r2SCAN+D3(BJ)-ATM run on Ca2Ge3O8 (space group No. 12), (110)-oriented surface, 15.4 Å thick film finished: CBM depth below vacuum = 3.25 eV
GAM run on InAuNiSn (space group No. 156) finished: electronic density of states near the Fermi level (within about 0.4 eV) = 0.473 states/eV per atom